Computed values

At the HSE06 ΔSCF on r²SCAN+rVV10 geometries level, a surface Hf atom (bonded to 7 O; 1.4 Å below the surface's top heavy atom; one of 3 alike) of bare (-111) surface of monoclinic HfO2 (remark: its lab check passed, but had no case like this; less sure for a transition metal in a compound) shows a Hf 4f7/2 core-level shift with respect to the substrate line of -0.24 eV.